Formula & System & Functional & Remark & ⁹¹Zr anisotropic hyperfine coupling constant b (A∥ = a + 2b) [MHz] \\
\hline
monoclinic zirconium(IV) oxide & Cl$_\text{O}$–Ta$_\text{Zr}$, charge +1, spin 1/2, on the O site with 3 Zr at a mean 2.09 Å, about C1 symmetry, nucleus: Zr with 7 O at 2.04 to 2.32 Å, 4.0 Å from the atom with the most spin & HSE06 & hardly checked against measurements for such a metal; the isotropic part lacks core polarization & 0.58 \\